Computed values

Calculations on the neutral point defect V_Ti in ScTi2Al4 (I4/mmm) (relative to the pure elements, supercell of 28 atoms) with r2SCAN+D3(BJ)-ATM yield a defect formation energy of 2.6 eV.
Calculations on the neutral point defect Bi_Ge in Y6Ge2BiTe3 (C2/m) (relative to the pure elements, supercell of 36 atoms) with optB88-vdW (remark: doubtful: it includes the strain energy of another functional's geometry) yield a defect formation energy of 0.4 eV.
Calculations on the neutral point defect v_V in TiV2Sb (P4_2/mmc) (relative to the pure elements, supercell of 32 atoms) with PET-OMAD-S (machine-learned potential) yield a defect formation energy of 1.9 eV.
Calculations on a neutral Ge-on-Te antisite (site 1 of 5) in Ge3Sb2SeTe5 (Cm) (33-atom cell, from the pure elements) with HSE06 (remark: doubtful: it includes the strain energy of another functional's geometry) yield a defect formation energy of 1.1 eV.
With r2SCAN+D3(BJ), we obtain for the neutral point defect Au_i in AuSe6Br2 (P-1) (relative to the pure elements, supercell of 27 atoms) a defect formation energy of 0.7 eV.
With PET-MAD-S 1.6 (machine-learned potential), we obtain for the neutral point defect V_Nb (site 2 of 6) in Nb3Te5 (P1) (32-atom supercell, Te-rich conditions) a defect formation energy of -1.9 eV.
Calculations on the neutral point defect Cs_i in CsMnBiCl6 (P312) (relative to the pure elements, supercell of 27 atoms) with r2SCAN (remark: doubtful: it includes the strain energy of another functional's geometry) yield a defect formation energy of -0.9 eV.
Calculations on the neutral point defect As_B (site 1 of 5) in Ga3B5N4As4 (Cm) (relative to the pure elements, supercell of 32 atoms) with rev-vdW-DF2 (remark: doubtful: it includes the strain energy of another functional's geometry) yield a defect formation energy of 4.5 eV.
With HSE06, we obtain for the neutral point defect V_Pd (site 2 of 4) in Pd8AgZn2 (C2/m) (relative to the pure elements, supercell of 33 atoms) (remark: doubtful: it includes the strain energy of another functional's geometry) a defect formation energy of 1.2 eV.
With PET-OMat-S (machine-learned potential), we obtain for the neutral point defect N_i in Ca4Mg (Cc) (30-atom supercell, Ca-rich conditions) a defect formation energy of -1.9 eV.
With PBEsol, we obtain for the neutral point defect Ti_Zn in ordered Hf0.5Ti0.5Zn (P4/mmm) (relative to the pure elements, supercell of 32 atoms) a defect formation energy of 0.8 eV.
With SevenNet-l3i5 (machine-learned potential), we obtain for a neutral Sr vacancy (site 1 of 2) in Sr2NiGe (R3m) (28-atom cell, from the pure elements) a defect formation energy of 1.5 eV.